Computed values

Formula; Space group; Theory; net spin moment [μ_B/atom]
pyrite-type MgTe₂; Pa-3, no. 205; r2SCAN; 0.00
C3 Pt1 Ta4; P6₃/mmc, no. 194; PBEsol; 0.00